Calculated properties

Within transition-state theory on optB88-vdW//r2SCAN+rVV10, the reaction O-[C3H9Si]* + Hf(NMe2)4 → O-Hf(NMe2)3* + [C3H9Si]NMe2 (Hf(NMe2)4 = tetrakis(dimethylamido)hafnium) at a full inhibitor layer of (dimethylamino)trimethylsilane (bound by SiMe3(NMe2) + H* → SiC3H9* + C2H7N; 3.1 per nm²) on hydroxylated monoclinic HfO2(-111), with 2.3 terminal OH and 2.3 bridging OH per nm² (1.31 nm² cell, gas at 10 Pa) (remark: not checked against measurements; from a constrained structure, not a true saddle; with estimated vibrations) is found to have an Arrhenius activation energy Ea with the adsorbed state as initial state, T = 250 °C of 3.64 eV, a log10 k_fwd (k_fwd in s⁻¹, adsorbed reactant) at 250 °C of -28.5 and a log10 of the reaction probability per surface collision at 250 °C of -40.1.